Simulation summary

* orthorhombic Ba8Hf3Ta4O24 (No. 65), (201) facet: r2SCAN meta-GGA (remark: perhaps lowered by a distortion) γ_surf 1.33 J/m²